Task: estimate the DD-PBE0 on HSE06 geometries result for Si on B's site next to a vacancy of B in h-BN (space group P63/mmc) (at the measured lattice, charge -3, spin 1/2, about C1 symmetry, nucleus: B with 4 N at 1.54 to 1.57 Å, 2.94 Å from the atom with the most spin).
Answer: a_iso(¹¹B) 24.3 MHz, ¹¹B anisotropic hyperfine constant b (A∥ = a + 2b) 3.04 MHz, boron-11 quadrupole coupling constant (QCC) 0.29 MHz and atomic spin population (Voronoi partitioning) 0.024 electrons